Computed values

r2SCAN gives Ag5SeF4 [I4/m] an absorption of a small sphere in water (400 to 700 nm) of 9.0 μm²/μm³ and an absorption of a small sphere in water (700 to 1350 nm) of 12 μm²/μm³.